DFT results

When an O atom (bonded to 2 H, and to Al of the surface) of intact adsorbed H2O on bare Al(111) (coverage 0.91 per nm²) is calculated with PBEsol ΔSCF on r2SCAN+rVV10 geometries (remark: its lab check passed, but had no case like this), the binding energy E_b of the oxygen 1s level with respect to the Fermi energy after calibration to one experimental line is 534.13 eV. When the aqueous species Hg(C₂H₇NO)(H₂O)₃²⁺ (roughly trigonal bipyramidal, singlet, ligand bound by 1 alcohol OH and 1 amine N, protonated at coordinated alcohol O; ligand, in any protonation state: ethanolamine) is calculated with B3LYP-D4/C-PCM with no outer waters, the bond length r(O-H) at the H bearing the most positive charge is 0.973 Å, the vibrational zero-point energy is 456.0 kJ/mol and the coordination number of the Hg center is 5. When the gas-phase reaction P(CF3)3 → P(CF3)2 + CF3 is calculated with a collision-limit estimate on r2SCAN-D4//PBE0-D3(BJ) (remark: not checked against measurements), the log10 of an upper bound on the high-pressure rate constant in s⁻¹ at 200 °C is -9.0, the log10 of an upper bound on the high-pressure rate constant in s⁻¹ at 300 °C is -3.9 and the log10 of an upper bound on the high-pressure rate constant in s⁻¹ at 400 °C is -0.3. When gaseous Mo(CF3)Cl5 (name: pentachloro(trifluoromethyl)molybdenum) is calculated with binary-encounter-Bethe (BEB) theory on Hartree-Fock orbitals with an ωB97M-V threshold (remark: not checked against measurements; Hartree-Fock's electronic state may differ from DFT's), the total cross section for ionization by electron impact at 12 eV is 0.195 Å², the total cross section for ionization by electron impact at 15 eV is 1.68 Å², the total cross section for ionization by electron impact at 20 eV is 6.11 Å², the total cross section for ionization by electron impact at 30 eV is 13.2 Å², the total cross section for ionization by electron impact at 50 eV is 19.8 Å² and the total cross section for ionization by electron impact at 70 eV is 21.6 Å².